[DFT (PBE)] CuFeF6 in R32, #155: theoretical smallest direct band-gap energy Eg,dir = 0.59 eV